First-principles data

Formula; System; Method; Remark; Result
amorphous sp²-bonded BN; reaction B-N + HCl → B-Cl + H-N of one molecule with one B-N bond, at one 1.51 Å bond picked for a low product, with the attacked B bonded to 3 N, and the leaving N to 3 B at angles of 105° and 135° to the bond; PBE0-D3(BJ) on r²SCAN+rVV10 geometries; "the same calculation in r2SCAN+rVV10 missed its lab check on reaction energies; the glass is a bond-switching model; the molecule splits at another bond first"; reaction energy (from the free gas and the empty glass, negative if favourable) -2.64 eV
amorphous InGaZnO4; reaction Zn-O + HBr → Zn-Br + H-O of one molecule with one Zn-O bond, at one 2.05 Å bond picked for a low transition state, with the attacked Zn bonded to 4 O, and the leaving O to 2 Ga and 2 Zn at angles of 99°, 113° and 126° to the bond; r²SCAN on r²SCAN+rVV10 geometries; "the same calculation in r2SCAN+rVV10 missed its lab check on reaction energies; a learned potential made the glass; other bonds change too; the search is unsure in glasses with a metal; the molecule falls apart with no barrier"; reaction energy (from the free gas and the empty glass, negative if favourable) 0.28 eV
the reaction Rh(C2H4)(Cp)* → Rh(C2H4)* + (Cp)* on Rh(100); -; RPBE//rev-vdW-DF2; "this method puts whole depositions too far uphill; a bond is so stretched that an adsorbate may be little more than its pieces; a pose with a barely broken bond is lower"; reaction energy (each species adsorbed separately) -0.73 eV
surface reaction CH3CCH2_ads → CH2CCH2_ads + H_ads on tetragonal MoSi2(110) terminated by both Mo and Si atoms; -; r²SCAN+rVV10//rev-vdW-DF2; not checked against measurements; reaction energy (each species adsorbed separately) 0.09 eV
elementary step HfI4(ads) + SiCl3(ads) → HfI3(ads) + SiCl3I(ads) on Si-terminated HfSi(210) (b < c < a axis setting); -; rev-vdW-DF2; "this method puts whole depositions too far uphill; an adsorbate has partly split"; reaction energy (each species adsorbed separately) 0.98 eV
dissociation of adsorbed CH3CH2I into adsorbed C2H5 and I on Ir(111) at an EtCp precoverage of 1.9 nm⁻²; 1.61 nm² surface supercell; rev-vdW-DF2; not checked against measurements; reaction energy (each species adsorbed separately) -1.25 eV
reaction Hf(CH3)(NH2)Cp2* + H* → Hf(NH2)Cp2* + CH4* on Hf/N-terminated HfN(100); -; rev-vdW-DF2; this method puts whole depositions too far uphill; reaction energy (each species adsorbed separately) -0.10 eV
CH2C(O)CHCCH(a) → CH2C(O)CHCC(a) + H(a) on RuAl(110)-Al/Ru; -; r²SCAN+rVV10//rev-vdW-DF2; "not checked against measurements; the slab's lower magnetic state isn't used"; reaction energy (each species adsorbed separately) -0.34 eV
SiH2I2* → SiHI2* + H* on Cl-precovered, Si-terminated NiSi2(111) (8.7 Cl/nm²); 1.15 nm² surface supercell; rev-vdW-DF2; "not checked against measurements; the surface itself rearranges; an adsorbed state may be short-lived"; reaction energy (each species adsorbed separately) 1.03 eV
surface step CH3C(C)NC(CH2)NC(CH2)CH2* → CH3C(C)NCCH2* + CH2C(CH2)N* on aluminum/copper-terminated η2-CuAl(001), cell axes b < c < a; -; r²SCAN+rVV10//rev-vdW-DF2; not checked against measurements; reaction energy (each species adsorbed separately) -0.58 eV
fragmentation Ta(CH3)(NH)Cl(a) → Ta(NH)Cl(a) + CH3(a) on (10-11)-oriented ε-TaN with nitrogen termination; -; rev-vdW-DF2; this method puts whole depositions too far uphill; reaction energy (each species adsorbed separately) 0.26 eV
reaction AlH3(N(CH3)3)* → AlH2(N(CH3)3)* + H* on Al-terminated D023-ZrAl3(110); -; optB88-vdW//rev-vdW-DF2; this method puts whole depositions too far uphill; reaction energy (each species adsorbed separately) -0.06 eV
amorphous SiOCN network in which 11% of the atoms are hydrogen (simulation cell Si40O40N18C10H14); reaction Si-N + CH3OH → Si-OCH3 + H-N of one molecule with one Si-N bond, N bound to 3 Si is displaced from Si with 2 O and 2 N ligands, at a single representative 1.72 Å bond forming Si–N–Si angles of 122° and 127°; r²SCAN on r²SCAN+rVV10 geometries; "the same calculation in r2SCAN+rVV10 missed its lab check on reaction energies; the glass is a bond-switching model; other bonds change too; the attacked bond doesn't fully break"; reaction energy (from the free gas and the empty glass, negative if favourable) 1.39 eV
Mo2N(001) (β phase, bare surface); "etch step *NH2 + *NH → *N + NH3(g) (NH3 forming from NH2 and a neighbouring NH; once the site has reacted with 3 HCl), surface unit cell of 1.44 nm²"; rev-vdW-DF2//r²SCAN+rVV10; "not checked against measurements; its electronic state is in doubt; r2SCAN+rVV10's magnetism here may be an artefact; the initial surface may have a lower form; the surface is metastable, as it has a lower form"; "reaction energy (to the separated products) 1.58 eV; reaction energy (to the adsorbed products, before desorption) 0.13 eV"
bare Pt(111); "reaction F* + BF2* → BF3 (ligand's removal by a reducing agent's fragment; following BF3 → BF2* + F*; the grafted B is bonded to one Pt of the surface), 1.07 nm² cell"; r²SCAN+rVV10; "not checked against measurements; its electronic state is in doubt"; "reaction energy (to the separated products) -0.90 eV; reaction energy (to the adsorbed products, before desorption) -1.24 eV; desorption energy of the gaseous product 0.34 eV"
clean Si(001)-(2×1) apart from the reaction site; "reaction Ge2H5* → GeH2* + GeH3* (decomposition of an adsorbed fragment; the group's GeH3 moves to a surface Si atom that is bonded to its site, and its Ge atom bonds to a surface Si atom that is bonded to its site) at neighbouring atoms of two dimers in one row (Si-Ge2H5 and Si-H), surface cell area 2.36 nm²"; HSE06-D3(BJ)//r²SCAN+rVV10; "not checked against measurements; a state with two lone dangling bonds may have a lower, spin-polarized form; other bonds change too; the reference surface relaxed to a lower form"; reaction energy 0.03 eV
reaction Al(CH3CH(CH2)CH3)3Cl* + Ni(tmeda)Cl* → Ni(CH3CH(CH2)CH3)(tmeda)Cl* + Al(CH3CH(CH2)CH3)2Cl* on Al-terminated NiAl(100); tmeda: tetramethylethylenediamine; rev-vdW-DF2; this method puts whole depositions too far uphill; reaction energy (each species adsorbed separately) 2.16 eV
La2Si2O7 with an amorphous structure; reaction Si-O + HBr → Si-Br + H-O of one molecule with one Si-O bond, attack at Si with 4 O nearest neighbors, breaking a typical 1.63 Å bond to O, which has 1 Si and 2 La neighbors and bond angles of 103° and 134° with that bond; r²SCAN on r²SCAN+rVV10 geometries; "the same calculation in r2SCAN+rVV10 missed its lab check on reaction energies; a learned potential made the glass; other bonds change too; the search is unsure in glasses with a metal; the molecule splits at another bond first"; reaction energy (from the free gas and the empty glass, negative if favourable) 1.27 eV
SiH2Cl2* dissociation to SiH2Cl* and Cl* on the Ni/Si-terminated NiSi(111) surface at a preadsorbed PF3 coverage of 2.6 nm⁻²; 1.16 nm² surface supercell; rev-vdW-DF2; not checked against measurements; reaction energy (each species adsorbed separately) -1.44 eV
reaction Si3H8* → SiH3SiH2* + SiH3* on Si-terminated IrSi(011) (axes b < a < c) precovered with 4.4 PF3 per nm²; 1.57 nm² surface supercell; optB88-vdW//rev-vdW-DF2; "not checked against measurements; the surface itself rearranges; a bond is so stretched that an adsorbate may be little more than its pieces; an adsorbed state may be short-lived"; reaction energy (each species adsorbed separately) -0.40 eV
MoO2Br2* → MoO2Br* + Br* on the Si-terminated Mo5Si3(110) surface; -; RPBE//rev-vdW-DF2; this method puts whole depositions too far uphill; reaction energy (each species adsorbed separately) -0.83 eV
CH3CHCC(a) → CH3CCC(a) + H(a) on CoSi2(110)-Co/Si; -; rev-vdW-DF2; not checked against measurements; reaction energy (each species adsorbed separately) 0.00 eV
SiFI3* → SiFI2* + I* step on ZrSi2(021) with Si termination and axes c < a < b; -; r²SCAN+rVV10//rev-vdW-DF2; not checked against measurements; reaction energy (each species adsorbed separately) -1.98 eV
hydroxylated MgO (111) at a bridging-OH coverage of 13.1 per square nanometre; etch step *Mg + *OH + HCl(g) + H2O(g) → *Mg-Cl + H2O(g) + H2O(g) (HCl turning OH into H2O, with H2O as the proton's relay), 0.91 nm² supercell; rev-vdW-DF2//r²SCAN+rVV10; not checked against measurements; "reaction energy (from the separated reactants to the separated products) -0.34 eV; reaction energy (from the separated reactants to the adsorbed products, before desorption) -0.98 eV; desorption energy of both gaseous products 0.64 eV"